First-principles data

Task: estimate the r2SCAN meta-GGA result for orthorhombic MnWN<sub>2</sub> (Pbcm, no. 57).
Answer: total magnetic moment per atom 0.00 Bohr magnetons per atom

Q: What does r2SCAN+rVV10 give for Rb2Te (P-1)?
A: The total magnetic moment per atom is 0.00 Bohr magnetons per atom.

Q: What does r2SCAN meta-GGA give for cubic Pt<sub>3</sub>Sb (Pm-3m, no. 221)?
A: The total magnetic moment per atom is 0.00 Bohr magnetons per atom.

Task: estimate the r2SCAN meta-GGA result for hexagonal Ba<sub>3</sub>TaBi<sub>2</sub>As<sub>3</sub> (P6<sub>3</sub>/mcm, no. 193).
Answer: total magnetic moment per atom 0.00 Bohr magnetons per atom